compound; case; theory; remark; result
amorphous multicomponent oxide with In, Ga and Zn cations in a mole ratio of 2:1:3; "Zn atom (bonded to 4 O; 2.44 Å from the defect) at an O vacancy holding two H (charge +2; as one H on metal and a hydroxyl; the missing O was bonded to 4 In; nearest metals In at 2.2 Å, In at 2.2 Å, In at 2.5 Å, Zn at 3.0 Å and In at 3.1 Å)"; DFT-r2SCAN; "such values missed their lab check; a learned potential made the glass; includes a lasting rearrangement of the glass"; "C_Q(⁶⁷Zn) -21.3 MHz; EFG tensor asymmetry 0.80"
amorphous Ga-Zn oxide (Ga:Zn = 1:2); "Zn atom (bonded to 4 O; 3.78 Å from the defect) at an O vacancy holding one H (charge -1; as H on metal; the missing O was bonded to 1 Ga and 2 Zn; nearest metals Zn at 1.5 Å, Ga at 1.6 Å, Zn at 1.9 Å, Ga at 3.2 Å and Zn at 3.2 Å)"; LAK on r2SCAN geometries; "such values missed their lab check; a learned potential made the glass; metals trap two of the electrons, and in HSE06 such forms are almost never as stable as charge +1"; C_Q(⁶⁷Zn) 20.0 MHz
amorphous Ga-Zn oxide (Ga:Zn = 1:5); "Zn atom (bonded to 4 O; 3.44 Å from the defect) at an O vacancy (charge +2; the missing O was bonded to 1 Ga and 3 Zn; nearest metals Zn at 2.3 Å, Zn at 2.4 Å, Zn at 2.5 Å, Ga at 3.1 Å and Zn at 3.4 Å)"; DFT-r2SCAN; "such values missed their lab check; a learned potential made the glass; includes a lasting rearrangement of the glass"; "C_Q(⁶⁷Zn) -22.0 MHz; EFG tensor asymmetry 0.86"
amorphous In-Zn oxide (In:Zn = 1:3); "Zn atom (bonded to 4 O; 3.22 Å from the defect) at an O vacancy (charge +2; the missing O was bonded to 2 In and 2 Zn; nearest metals Zn at 2.1 Å, Zn at 2.5 Å, In at 2.5 Å, Zn at 2.9 Å and In at 2.9 Å)"; LAK on r2SCAN geometries; "such values missed their lab check; a learned potential made the glass; includes a lasting rearrangement of the glass"; C_Q(⁶⁷Zn) -15.9 MHz
amorphous Ga-Zn oxide (Ga:Zn = 1:1); "Zn atom (bonded to 4 O; to 3 O without the defect; 3.58 Å from the defect) at an O vacancy (charge +2; the missing O was bonded to 2 Ga and 1 Zn; nearest metals Zn at 2.0 Å, Ga at 2.2 Å, Ga at 2.9 Å, Zn at 3.3 Å and Ga at 3.5 Å)"; LAK on r2SCAN geometries; "such values missed their lab check; a learned potential made the glass"; C_Q(⁶⁷Zn) 43.4 MHz
In-Zn-O in the amorphous phase (In:Zn at. ratio 1:5); "Zn atom (bonded to 4 O; 3.78 Å from the defect) at an O vacancy (charge +2; the missing O was bonded to 1 In and 3 Zn; nearest metals Zn at 2.0 Å, Zn at 2.2 Å, Zn at 2.5 Å, In at 2.6 Å and In at 3.3 Å)"; LAK on r2SCAN geometries; "such values missed their lab check; a learned potential made the glass; the sign means little, as η is near 1"; C_Q(⁶⁷Zn) -20.0 MHz
amorphous In-Zn oxide (In:Zn = 1:2); Zn atom (bonded to 5 O at 1.95 to 2.45 Å), defect-free, quenched sample 6; LAK on r2SCAN geometries; "such values missed their lab check; a learned potential made the glass"; C_Q(⁶⁷Zn) -22.7 MHz
amorphous multicomponent oxide with In, Ga and Zn cations in a mole ratio of 1:1:4; "Zn atom (bonded to 4 O; 3.32 Å from the defect) at interstitial H (charge -1; as H on metal; nearest metals Zn at 1.9 Å, In at 1.9 Å, Zn at 2.2 Å, Zn at 2.5 Å and Zn at 3.2 Å)"; LAK on r2SCAN geometries; "such values missed their lab check; a learned potential made the glass; usually not the lowest form at this charge; includes a lasting rearrangement of the glass"; C_Q(⁶⁷Zn) 13.6 MHz
In-Zn-O in the amorphous phase (In:Zn at. ratio 1:1); "Zn atom (bonded to 5 O; 2.54 Å from the defect) at interstitial H (charge +1; as a hydroxyl; nearest metals Zn at 2.5 Å, Zn at 2.5 Å, Zn at 2.5 Å, In at 2.7 Å and In at 2.8 Å)"; LAK on r2SCAN geometries; "such values missed their lab check; a learned potential made the glass; includes a lasting rearrangement of the glass"; C_Q(⁶⁷Zn) -22.3 MHz
amorphous multicomponent oxide with In, Ga and Zn cations in a mole ratio of 1:4:1; "Zn atom (bonded to 5 O; 2.18 Å from the defect) at an O vacancy holding two H (charge +2; as one H on metal and a hydroxyl; the missing O was bonded to 1 In, 1 Ga and 1 Zn; nearest metals Ga at 2.0 Å, In at 2.2 Å, Zn at 2.2 Å, Ga at 3.2 Å and Ga at 3.8 Å)"; DFT-r2SCAN; "such values missed their lab check; a learned potential made the glass"; "C_Q(⁶⁷Zn) 19.7 MHz; EFG tensor asymmetry 0.74"